Calculated properties

nickel monoaluminide [Pm$\bar{3}$m], atomic oxygen adsorbed on the (110) surface, unreconstructed, with the step along [1-11], on the vicinal (5 4 -1) surface with terraces 10.5 Å wide, one O per 9.9 Å of step, with O at the step, bonded to 1 Al of the step's edge, 1 Al of the terrace and 1 Ni of the terrace / DFT (PBEsol) (remark: not checked against measurements; on a coarse k-mesh; may be a saddle) / energy above its best site at the step: 0.40 eV